Calculated properties

GGA-PBEsol predicts that the band of the Hf-O stretch of O bonded to C and Hf (mixed with the O-C stretch of CH3 bonded to O; 2 modes per cell) at the reacting site before the step O-Hf(OMe)3* → O-HfH(OMe)2* + H2C=O (earlier: Hf(OMe)4 monomer binds at O-H and loses OMe as MeOH) on α-cristobalite SiO2(101) with 4.9 single silanols per nm² (1.6 nm² cell) (remark: not checked against measurements; less sure, as it couples to atoms that were held) has an IR intensity per cell from the dynamic dipole normal to the surface of 30 km/mol. r²SCAN+rVV10 predicts that the band of the Ge-O stretch of OH bonded to Ge (one mode per cell) at the reacting site after the step H2O(g) → OH* + H* (at neighbouring atoms of two dimers in one row (bare Ge and bare Ge)) on clean Si(001)-2×1 (2.4 nm² cell) (remark: not checked against measurements; the product may have lower forms) has an IR intensity per cell from the dynamic dipole normal to the surface of 26 km/mol.